Simulation summary

- B2 NiAl in Pm-3m, cubic, neutral point defect Al_{Ni}, 32-atom supercell, Ni-rich conditions: DFT-PBEsol formation energy E_f 3.2 eV
- trigonal Ga2AsSb in P3m1, trigonal, neutral point defect As_{i}, 36-site supercell, all Δμ = 0 relative to the elemental phases: MACE-MPA-0 (machine-learned potential) formation energy E_f 1.6 eV
- beta-MgCl2, neutral point defect V_{Cl}, (0001) biaxial strain ε = +1%, 72-atom cell, Mg-rich limit: DFT (LDA) (remark: doubtful: it includes the strain energy of another functional's geometry) formation energy E_f 2.0 eV
- Hf2S in P63/mmc, neutral Hf vacancy, 24-atom cell, Hf-rich: PET-MAD-S 1.6 (machine-learned potential) formation energy E_f 2.8 eV
- triclinic Ge2Si5 in P1, triclinic, neutral point defect V_{Si} (site 1 of 10), 28-atom supercell, Si-rich conditions: DFT (LDA) (remark: doubtful: it includes the strain energy of another functional's geometry) formation energy E_f 3.1 eV
- trigonal Sn3S5Se in P3m1, trigonal, neutral point defect V_{S} (site 2 of 5), 36-site supercell, all Δμ = 0 relative to the elemental phases: r2SCAN+D3(BJ) (remark: doubtful: it includes the strain energy of another functional's geometry) formation energy E_f 2.1 eV
- KSnAs in P63mc, neutral O interstitial, 24-atom cell, from the pure elements: DFT-PBEsol formation energy E_f -2.5 eV
- tetragonal InGaAl2N4 in P-42m, tetragonal, neutral point defect V_{Ga}, 32-site supercell, all Δμ = 0 relative to the elemental phases: DFT-PBE formation energy E_f 6.6 eV